Computed values

- Co2Ni3Cu in P4/mmm: DFT-r2SCAN imaginary part of the interband dielectric function at 0.5 eV 54, imaginary part of the interband dielectric function at 0.75 eV 44, imaginary part of the interband dielectric function at 1 eV 37, imaginary part of the interband dielectric function at 1.25 eV 36, imaginary part of the interband dielectric function at 1.5 eV 28, imaginary part of the interband dielectric function at 2 eV 21
- Hf2AgZn16 in R3m: DFT-r2SCAN mean ε2 over 800–2500 nm (interband only, no Drude term) 41
- Rb4CuSi2O7 in P-1: r2SCAN+U mean atoms-in-molecules (AIM) basin volume for Rb 26.3 Å³, mean atoms-in-molecules (AIM) basin volume for Cu 14.7 Å³, mean atoms-in-molecules (AIM) basin volume for Si 2.9 Å³, mean atoms-in-molecules (AIM) basin volume for O 17.9 Å³
- MoMnFe2 in F-43m: r2SCAN+SOC spin-only magnetisation 1.37 T
- NiHfTe2 in Cmce: DFT-HSE06 theoretical Eg^SOC 0.00 eV
- Ti5Ru4In in P4/mmm: DFT-r2SCAN unscreened plasma frequency 2.14 eV, square root of the mean-square Fermi velocity 3.29 ×10⁵ m/s, figure of merit ρ0λ 39.1 ×10⁻¹⁶ Ω m², minimum plasma frequency 0.98 eV, largest principal plasma frequency 2.52 eV, resistivity scaling figure of merit ρλ for the best axis 28.7 ×10⁻¹⁶ Ω m²
- InAlP2 in I-42d: DFT-r2SCAN ⟨q_Bader⟩(In) 0.97 e, ⟨q_Bader⟩(Al) 2.19 e, ⟨q_Bader⟩(P) -1.58 e
- Cs3U2O6(AsO4) in C2/c: DFT-r2SCAN shortest As–O bond length 1.68 angstrom, shortest U–O bond length 1.85 angstrom, shortest Cs–O bond length 3.02 angstrom